| Formula | Symmetry | Method | Remark | Energy of mixing from BN and GaN in the F-43m structure [meV/atom] |
|---|---|---|---|---|
| tetragonal GaBN2 | P-4m2 | PET-OMAD-S (machine-learned potential) | doubtful: the cell and its end members may not have kept one structure | 331.5 |